TiPdSr2O6 (P-62c) by r2SCAN → net moment 0.00 μB/atom